DFT results

[GGA-PBEsol] cobalt in P6₃/mmc, fully relaxed (101̄0)[1̄21̄0] shear deformation: shortest Co-Co distance (among the unstrained crystal's neighbours, at the highest stress) = 2.38 Å, longest Co-Co distance (among the unstrained crystal's neighbours, at the highest stress) = 2.63 Å